Computed values

A neutral Ba-on-Ga antisite in Ba2GaAl4Si3 (P-4m2) (40-atom cell, from the pure elements) was studied in PBEsol (remark: doubtful), where its formation energy equals 3.20 eV. Within r2SCAN+SOC, a neutral P vacancy (next to 4 In) in In4AlP2Sb3 (P1) (30-atom cell, from the pure elements) (remark: doubtful: it includes the strain energy of another functional's geometry) is found to have a formation energy of 2.29 eV. A neutral vacancy on the Ni sublattice (site 3 of 3) in TaNi7 (No. 187) (24-site supercell, μ_Ta at the Ta-rich limit) was studied in HSE06 (remark: doubtful: it includes the strain energy of another functional's geometry), where its formation energy equals 1.51 eV. A neutral vacancy on the Sn sublattice (site 1 of 4) in Sn2Ge5 (No. 1) (28-site supercell, μ_Sn at the Sn-rich limit) was studied in HSE06 (remark: doubtful: it includes the strain energy of another functional's geometry), where its formation energy equals 2.60 eV. Within r2SCAN, a neutral Zr interstitial in ZrGaAl (Pnma) (24-atom cell, from the pure elements) is found to have a formation energy of 6.37 eV. A neutral W vacancy (next to 2 Ge and 8 Si) in W3MoGeSi7 (Imm2) (36-atom cell, from the pure elements) was studied in PBEsol, where its formation energy equals 2.86 eV. Within r2SCAN, neutral antisite Se on the S sublattice in SnSSe (No. 5) (36-atom supercell, referenced to the pure elements) (remark: doubtful: it includes the strain energy of another functional's geometry) is found to have a formation energy of 0.10 eV. Within r2SCAN+SOC, a neutral vacancy on the Ga sublattice (next to 6 Ga and 6 Mo) in TiMo3Ga2C2 (No. 156) (32-atom supercell, referenced to the pure elements) (remark: doubtful: it includes the strain energy of another functional's geometry) is found to have a formation energy of 1.99 eV. Within HSE06, a neutral Cu interstitial in Cu6BiO8 (Fm-3m) (30-atom cell, from the pure elements) (remark: doubtful: it includes the strain energy of another functional's geometry) is found to have a formation energy of 2.02 eV. Within r2SCAN, a neutral vacancy on the F sublattice (next to 1 Cu and 1 Ni) in Tl2CuNiF6 (No. 123) (30-atom supercell, referenced to the pure elements) (remark: not the ground state) is found to have a formation energy of 3.21 eV. Within HSE06, the neutral N interstitial in HfCo4Ag (No. 216) (24-atom supercell, referenced to the pure elements) (remark: doubtful: it includes the strain energy of another functional's geometry) is found to have a formation energy of 1.16 eV. A neutral vacancy on the La sublattice (next to 4 La and 12 Rh) in SrLa3Rh8 (No. 160) (36-atom supercell, referenced to the pure elements) was studied in HSE06 (remark: doubtful: it includes the strain energy of another functional's geometry), where its formation energy equals 2.80 eV.